{"formula": "H-covered AlN(000-1) surface", "case": "reaction Zn(C2H5)2(g) + H* → ZnC2H5* + C2H6(g) (exchange with a surface group; the molecule's C atom bonds to the surface group's H atom, and the rest of the molecule stays on the surface) at a surface N atom, 0.75 ML H (per top-layer atom), cell area 1.00 nm²", "xc": "r²SCAN+rVV10", "saddle-point distance R(C···H) of the bond formed in the reaction [Å]": 1.38, "TS bond length of the scissile Zn-C bond [Å]": 2.29, "TS bond length of the scissile N-H bond [Å]": 1.40, "lower limit for the imaginary reaction-coordinate frequency of the activated complex [cm^-1]": 1285}
{"formula": "4H-SiC(000-1) surface with each topmost C atom terminated by one H atom", "case": "etch step (*Si)CH3 + H(g) → *Si• + CH4(g) (H• breaking the last C-Si back bond, from the C side; once the site has reacted with 2 H2), simulation box with 0.98 nm² in-plane area", "xc": "r²SCAN+rVV10", "remark": "on the hexagonally stacked one of this polytype's two terraces", "C-H distance at the transition state (a bond that the reaction forms) [Å]": 1.73, "scissile C–Si bond length in the transition structure [Å]": 2.18, "lower limit for the imaginary reaction-coordinate frequency of the activated complex [cm^-1]": 937}
{"formula": "clean Cu(111)", "case": "reaction C5H5* → C5H4* + H* (ligand's decomposition on a metal; following CpH → C5H5* + H), slab model with a 0.88 nm² lateral cell", "xc": "r²SCAN+rVV10", "TS bond length of the C–H bond that is cleaved [Å]": 1.77, "lower bound on the size of the imaginary frequency along the reaction coordinate at the TS [cm^-1]": 1114}